BaLiBi (P6₃/mmc, No. 194), +3.6% shear strain between [0001] and [1-100] by GLLB-SC => computed band gap 1.4 eV
TeBr (C2/m, No. 12), +2.25% shear strain between [010] and [100] by r²SCAN+D3(BJ) => computed band gap 1.0 eV
C14H14Cl2N2OZn (P-1), at 3 GPa by LDA => computed band gap 1.7 eV
MgZnMo2N4 (P-3m1), -1.2% uniaxial strain along [0001] by HSE => computed band gap 1.3 eV